Calculated properties

Compound & Case & Theory & Remark & Result \\
\hline
MnCl$_{2}$ (10-14) surface & reaction Mn* + Cl* + CF3COOH(g) → Mn(CF3COO)* + HCl(g) at a top Mn atom (originally bonded to 5 Cl), cell area 1.58 nm² & r2SCAN+rVV10 & not checked against measurements & reaction energy of the ligand's uptake 0.07 eV \\
sinoite (disilicon dinitride oxide) & Co-on-Si substitution (Co$_{\mathrm{Si}}$), charge -2, spin 3/2, about C1 symmetry, nucleus: N with 2 Si at 1.65 Å and 1 Co at 1.96 Å, 1.96 Å from the atom with the most spin, the higher in isotropic coupling's size of 2 such & hybrid DFT (HSE06) & - & isotropic ¹⁴N hyperfine coupling a 5.08 MHz; axial ¹⁴N hyperfine coupling b (A∥ = a + 2b) 0.84 MHz; quadrupole coupling eQVzz/h of ¹⁴N -1.26 MHz; field-gradient asymmetry η 0.87; net spin on the atom (in its Voronoi cell) 0.055 electrons; net s spin on the atom (in its PAW sphere) 0.005 electrons \\
Zn(OH)(H$_{2}$O)$_{2}$–TeH + H$_{3}$O⁺(aq) (Zn–Te acid hydrolysis, ZnTe cluster model) & hydrolysis in 1 M etchant with 3 extra explicit solvent waters & ωB97M-V/C-PCM//B3LYP-D4 & this method missed its lab check; includes the metal's uptake of water; the metal may hold too few waters & Gibbs energy of the reactant complex relative to the separated reactants (25 °C) -46.6 kJ/mol; Gibbs energy of the transition state relative to the separated reactants (Zn-Te breaks, 25 °C) -2.3 kJ/mol; Gibbs energy of the product complex relative to the separated reactants (25 °C) -27.6 kJ/mol \\
bilayer of HfSSe (Se-Hf-S from the bottom) on HfSSe (S-Hf-Se from the bottom) in AbC AcB stacking & stacking sequence read from the bottom up, capital letters denote anions & rev-vdW-DF2 with spin-orbit coupling & not checked against measurements & mean electrostatic potential at the upper layer's atoms minus the lower's 70.5 mV \\
amorphous oxide with a metal composition of In:Ga:Zn = 2:3:1 & In atom (neighbours O at 2.13, 2.18, 2.22, 2.25 and 2.41 Å; H at 1.90 Å; nearest metal Zn at 3.20 Å; 1.9 Å from the defect) at interstitial H (charge -1; as H on metal; nearest metals In at 1.9 Å, In at 2.0 Å, Ga at 3.0 Å, Ga at 3.2 Å and In at 3.4 Å) & DFT (r2SCAN) & such values missed their lab check, which had only other elements; a learned potential made the glass; the structure isn't a minimum in HSE06; usually not the lowest form at this charge & quadrupole coupling C_Q of ¹¹⁵In -233 MHz; field-gradient asymmetry η 0.64 \\
isolated Co adatom at the A-type step (square microfacet) of Zr(0001) & - & transition-state theory on r2SCAN+rVV10 with PBEsol's prefactor & this method missed its lab check on barriers; functionals disagree on its spin; the slab's magnetism may be an artefact; the prefactor is assumed, and may be tenfold off & rate per path of descending the step by exchange (25 °C) 4.1e+08 s⁻¹; rate per path of descending the step by exchange (100 °C) 2.5e+09 s⁻¹; rate per path of descending the step by exchange (250 °C) 2e+10 s⁻¹; rate per path of descending the step by exchange (400 °C) 6.2e+10 s⁻¹ \\
atomic Ta adsorbed on Si-terminated TaSi2(10-12) precovered with 5.2 Cl per nm² & 1.53 nm² cell & optB88-vdW//rev-vdW-DF2 & the same calculation in rev-vdW-DF2 missed its lab check on clean surfaces; the surface itself rearranges & formation energy (against Ta(s)) 1.38 eV; change in adsorption energy from the clean surface (positive if weaker) 0.43 eV \\
diamond cubic silicon & Sb–Si complex (Sb$_{\mathrm{Si}}$–Si$_{\mathrm{i}}$), total magnetization (μB): 1 for q = 0, 0 for q = -1 & HISS & it has rearranged away from the named sites & mass-weighted displacement ΔQ between the charge states (0/-1) 1.02 amu^½ Å; largest displacement of an atom between the charge states (0/-1) 0.07 Å \\
pristine (-111) facet of monoclinic-phase ZrO$_{2}$ & ordered monolayer of the phosphonic acid C6H6F9O3P (R-PO(OH)2 → RPO3H* + H*, R = 1H,1H,2H,2H-perfluorohexyl, H* on a surface anion) & optB88-vdW on rev-vdW-DF2 geometries & this kind of calculation missed its lab check; at one density or more, protons moved, so the layer isn't quite the equation's product & packing density with the lowest energy per molecule (out of 2.25 and 3.38) 2.25 molecules/nm² \\
amorphous oxide with a metal composition of In:Ga:Zn = 10:1:1 & In atom (bonded to 5 O; 3.62 Å from the defect) at an O vacancy with one H 2.7 Å away (charge -1; as H on metal; the missing O was bonded to 3 In; the metals nearest to the vacant site are Ga at 1.6 Å, In at 2.1 Å, In at 2.1 Å, In at 2.2 Å and In at 3.9 Å) & DFT (r2SCAN) & not checked against measurements; a learned potential made the glass; it may ionize in a larger cell; metals trap two of the electrons, and in HSE06 such forms are almost never as stable as charge +1; without the cell's charged background, about 0.2 eV higher per unit of positive charge; with the core hole its sign may differ & initial-state In 1s binding-energy shift (relative to its element's mean in the defect-free film) -0.07 eV; initial-state In 1s binding-energy shift (relative to the same atom without the defect) -0.03 eV \\
amorphous In-Zn mixed oxide with a molar In-to-Zn ratio of 1:3 & O atom (bonded to 4 Zn at 1.95 to 2.09 Å), defect-free, melt-quenched sample 7 & HSE06 on r2SCAN geometries & such values missed their lab check; a learned potential made the glass & quadrupole coupling C_Q of ¹⁷O 1.99 MHz \\
transition state 2 for aqueous-phase rupture of the Al–As bond by H₂O in an AlCl₂(H₂O)-AsH₂ cluster representing AlAs & 3 further explicit waters, in pure water, hydrolysis; at this point: Al-As breaks & B3LYP-D4/C-PCM & the vibrations don't confirm a saddle & Al-As distance (bond to the leaving group) 3.372 Å; magnitude of the imaginary frequency 24 cm-1 \\